DFT results

We ran PBE0 on pyrochlore Lu2V2O7 [Fd-3m] and found that its computed least direct gap is 3.19 eV and its density is 7.74 g/cm³.

When strontium hexafluorosilicate [Cmc2_1] is calculated with HSE06, the computed least direct gap is 10.17 eV.

We ran HSE06 on MnFeSe2 [P-3m1] and found that its computed least direct gap is 2.12 eV.

When Tl2MnCl5 [P4/mmm] is calculated with r²SCAN+U, the computed least direct gap is 1.20 eV.

When tin thiohypodiphosphate [P-31c] is calculated with HSE06, the computed least direct gap is 1.83 eV.

When AgTaS2 [P6_3/mmc] is calculated with HSE06, the computed least direct gap is 0.73 eV, the density is 8.37 g/cm³ and the energy above competing phases is 99 meV/atom.

When SrIn2Se4 [I422] is calculated with HSE06, the computed least direct gap is 2.69 eV.

We ran HSE06 on LiMgF3 [R3c] and found that its computed least direct gap is 10.02 eV and its density is 2.93 g/cm³.

When Mg(CN)2 [P-3m1] is calculated with HSE06, the computed least direct gap is 5.50 eV.

We ran HSE06 on K2CuVS4 [Fddd] and found that its computed least direct gap is 2.51 eV.

When CsK3F4 [I4132] is calculated with HSE06, the computed least direct gap is 7.66 eV, the density is 3.14 g/cm³ and the energy above competing phases is 20 meV/atom.

When CsF2 [I4/mmm] is calculated with HSE06, the computed least direct gap is 2.80 eV.

When CaO3(BrO3) [P2_1/m] is calculated with HSE06, the computed least direct gap is 3.33 eV.

We ran r²SCAN+rVV10 on potassium triborate [P2_1/c] and found that its computed least direct gap is 5.95 eV.

We ran HSEsol on pyrite-type PtP2 [Pa-3] and found that its computed least direct gap is 2.23 eV, its density is 9.40 g/cm³ and its energy above competing phases is -384 meV/atom. When it is measured, the density is 9.25 g/cm³ (pyrite).

When SrMnIrO6 [P-31c] is calculated with r²SCAN, the computed least direct gap is 0.81 eV.